| crystal | method | remark | log10 of the forward rate constant in s⁻¹ (200 °C) | log10 of the forward rate constant in s⁻¹ (300 °C) | log10 of the forward rate constant in s⁻¹ (400 °C) | log10 of the backward rate constant in s⁻¹ (300 °C, per site at unit coverages) | log10 of the reaction probability per collision from the gas (300 °C) |
|---|---|---|---|---|---|---|---|
| Al(CH₃)BrCl* → Al(CH₃)Br* + Cl* on Al/Sc-terminated Al₃Sc(111) | harmonic transition-state theory on r²SCAN+rVV10//rev-vdW-DF2 | the same calculation in rev-vdW-DF2 missed its lab check on barriers | 10.4 | 10.8 | 11.0 | 9.3 | 0.0 |